Simulation summary

With rev-vdW-DF2, we obtain for Hf2ZrTiAsS7 (P1) (far pair) (remark: doubtful: it includes the strain energy of another functional's geometry) a binding energy Eb of the defect pair (negative for attraction) of -0.422 eV.
With DFT (r2SCAN), we obtain for LuIn₈As₉ (No. 8) (pair in the close arrangement) a binding energy Eb of the defect pair (negative for attraction) of -0.022 eV.
Calculations on Mg₆PSe₅ (No. 160) (dopants far apart) with DFT (LDA) (remark: doubtful: it includes the strain energy of another functional's geometry) yield a binding energy Eb of the defect pair (negative for attraction) of -0.058 eV.
Calculations on Na₁₀Pd₅S₉O (No. 1) (intermediate pair configuration) with DFT-PBEsol yield a binding energy Eb of the defect pair (negative for attraction) of -0.069 eV.
With DFT-PBEsol, we obtain for Pb4O7Br (C2/m) (far pair) (remark: doubtful) a binding energy Eb of the defect pair (negative for attraction) of -0.408 eV.
Calculations on AlGe₁₃C₂ (No. 1) (dopants far apart) with HSE12s (remark: doubtful: it includes the strain energy of another functional's geometry) yield a binding energy Eb of the defect pair (negative for attraction) of 0.042 eV.
With DFT (r2SCAN), we obtain for Hf₉Zr₁₃Ta₂N₂₄ (No. 157) (pair in the close arrangement) (remark: doubtful) a binding energy Eb of the defect pair (negative for attraction) of 0.059 eV.
Calculations on Au2Ag2GaSn7 (P1) (middle pair) with SevenNet-0 (machine-learned potential) (remark: doubtful) yield a binding energy Eb of the defect pair (negative for attraction) of -0.009 eV.
Calculations on Al₇GeC₄O₄ (No. 12) (dopants far apart) with hybrid DFT (HSE06) (remark: doubtful: it includes the strain energy of another functional's geometry) yield a binding energy Eb of the defect pair (negative for attraction) of -1.329 eV.
With r2SCAN+rVV10, we obtain for Cd₄GaP₇ (No. 1) (dopants far apart) (remark: doubtful: it includes the strain energy of another functional's geometry) a binding energy Eb of the defect pair (negative for attraction) of -0.260 eV.
With BEEF-vdW, we obtain for In₈MgSe₇ (No. 156) (dopants far apart) (remark: doubtful: it includes the strain energy of another functional's geometry) a binding energy Eb of the defect pair (negative for attraction) of -1.084 eV.
With hybrid DFT (HSE06), we obtain for Nb₉Pd₂₅Ge₂ (No. 5) (dopants far apart) (remark: doubtful: it includes the strain energy of another functional's geometry) a binding energy Eb of the defect pair (negative for attraction) of 1.008 eV.
With PBE0, we obtain for FeGe5N6O3 (P1) (close pair) (remark: doubtful: it includes the strain energy of another functional's geometry) a binding energy Eb of the defect pair (negative for attraction) of -0.395 eV.
Calculations on Fe₅CoNi₂ (No. 10) (dopants far apart) with hybrid DFT (HSE06) (remark: doubtful: it includes the strain energy of another functional's geometry) yield a binding energy Eb of the defect pair (negative for attraction) of 0.155 eV.
Calculations on In₃Ga₆As₈Te (No. 8) (intermediate pair configuration) with DFT (LDA) (remark: doubtful: it includes the strain energy of another functional's geometry) yield a binding energy Eb of the defect pair (negative for attraction) of 0.199 eV.
Calculations on K₅SrNa₂Ag₄As₄ (No. 1) (intermediate pair configuration) with MACE-MPA-0+D3(BJ) (machine-learned potential) yield a binding energy Eb of the defect pair (negative for attraction) of 0.066 eV.
Calculations on Cs₃Y₃Zn₃BiSe₈ (No. 8) (intermediate pair configuration) with SOGGA (remark: doubtful: it includes the strain energy of another functional's geometry) yield a binding energy Eb of the defect pair (negative for attraction) of -0.153 eV.
With DFT (LDA), we obtain for In8BiAs9 (R3m) (far pair) (remark: doubtful: it includes the strain energy of another functional's geometry) a binding energy Eb of the defect pair (negative for attraction) of -0.058 eV.
With SG4, we obtain for Ir₈SiO₁₅ (No. 146) (pair in the close arrangement) (remark: doubtful: it includes the strain energy of another functional's geometry) a binding energy Eb of the defect pair (negative for attraction) of 1.819 eV.
With DFT-PBEsol, we obtain for Ca₅H₅BrCl₉ (No. 1) (pair in the close arrangement) a binding energy Eb of the defect pair (negative for attraction) of -0.001 eV.
Calculations on Ta7MoSi4 (Immm) (close pair) with HSE12s (remark: doubtful: it includes the strain energy of another functional's geometry) yield a binding energy Eb of the defect pair (negative for attraction) of 0.169 eV.
Calculations on Ga₂Al₉InP₆Sb₆ (No. 1) (pair in the close arrangement) with DFT (r2SCAN) (remark: doubtful: the reference from which the result counts may be unsound) yield a binding energy Eb of the defect pair (negative for attraction) of 0.036 eV.
With DFT (r2SCAN), we obtain for Al₂Fe₂₅ (No. 139) (intermediate pair configuration) (remark: doubtful: the cells may differ in a second way, such as a distortion that only some of them made, so their differences needn't come from the stated change) a binding energy Eb of the defect pair (negative for attraction) of 16.76 eV.
Calculations on Rb3Ag3SbSe8 (P1) (middle pair) with r2SCAN+D4 (remark: doubtful: the reference from which the result counts may be unsound) yield a binding energy Eb of the defect pair (negative for attraction) of 0.209 eV.